{"compound": "lanthanum yttrium thorium nitride La2YThN4", "space_group": "Imma, no. 74", "method": "DFT (r2SCAN)", "net magnetic moment [μB per atom]": 0.00}
{"compound": "lutetium platinum iodide Lu6PtI10", "space_group": "P-1, no. 2", "method": "r²SCAN+rVV10", "net magnetic moment [μB per atom]": 0.00}
{"compound": "Zr5Sn3", "space_group": "P63/mcm", "method": "DFT (r2SCAN)", "net magnetic moment [μB per atom]": 0.00}
{"compound": "Li3Zn2SbO6", "space_group": "C2/m, no. 12", "method": "DFT (r2SCAN)", "net magnetic moment [μB per atom]": 0.00}